| Compound | Symmetry | Theory | ρλ product along the least favorable axis [×10⁻¹⁶ Ω m²] | Transport spin polarization [%] |
|---|---|---|---|---|
| actinium magnesium iridium oxide Ac2MgIrO6 | P21/c | DFT (r2SCAN) | 310 | -100 |